| compound | case | method | remark | quadrupole coupling constant C_Q of ¹¹⁵In [MHz] |
|---|---|---|---|---|
| amorphous InGaZnO4 of low density (4.75 g/cm³) | In atom (bonded to 5 O; 3.54 Å from the defect) at an O vacancy (charge +2; the missing O was bonded to 1 In and 3 Zn; nearest metals In at 2.0 Å, Zn at 2.0 Å, Zn at 2.3 Å, Zn at 3.1 Å and Zn at 3.2 Å) | HSE06 on r2SCAN geometries | such values missed their lab check, which had only other elements; a learned potential made the glass; the sign means little, as η is near 1 | -226 |